Computed values

Compound, Method, Segregation energy normalized by the number of defects [eV], γ_GB [J m⁻²], Excess volume [Å], Specific grain boundary resistance [fΩ m²]
a (10-11) grain boundary in Ru with its tight atom taken out, DFT (r2SCAN), -1.50, 2.16, 0.411, 0.5855